First-principles data

orthorhombic Cu5Pd6S [Immm] / DFT-r2SCAN / resistivity–mean free path product along the worst axis 22.8 ×10⁻¹⁶ Ω m²
orthorhombic In2Ca5As6 [Pbam] / r2SCAN+rVV10 shifted to the HSE06 gap / index of refraction for a-polarized light (589 nm) 3.56 / refractive index at 589 nm for light polarized along b 3.92 / real part of the refractive index for E ∥ c at 589 nm 3.57
tetragonal Al2CuCr [P4/mmm] / DFT-r2SCAN / average volume per atom 13.7 A^3/atom
tetragonal IrCo4Fe [P4/mmm] / DFT-r2SCAN / per-atom electron population of the occupied Fe(3d) states 6.7 / centre of gravity of the occupied Fe 3d states with respect to the Fermi energy -3.35 eV / per-atom electron population of the occupied Co(3d) states 7.7 / centre of gravity of the occupied Co 3d states with respect to the Fermi energy -3.18 eV / per-atom electron population of the occupied Ir(5d) states 8.1 / centre of gravity of the occupied Ir 5d states with respect to the Fermi energy -3.58 eV